First-principles data

crystal & system & theory & remark & result \\
\hline
rutile TiO2 with 3 Ta for Ti and 1 Li for Ti in 16 formula units & lowest arrangement found, stress-free, space group Cm & r2SCAN+rVV10 & not checked against measurements; the rutile cell can't hold a distortion that may lower it & average length of the bonds to tantalum 1.971 Å; shortest Ta bond length 1.889 Å; ECoN(Ta) 5.9; greatest distance of any Ta atom from its ideal site 0.11 Å; average length of the bonds to titanium 1.954 Å; shortest Ti bond length 1.840 Å \\
Ruddlesden-Popper Sr₅Ti₄O₁₃ with 1 Sr replaced by K and 1 Ti replaced by Ta per 2 formula units & space group C2, fully optimized lattice, most stable atomic arrangement found & r2SCAN+rVV10 & not checked against measurements & average length of the bonds to tantalum 1.977 Å; shortest Ta bond length 1.937 Å; ECoN(Ta) 6; greatest distance of any Ta atom from its ideal site 0.02 Å; greatest distance of any O atom from its ideal site 0.34 Å \\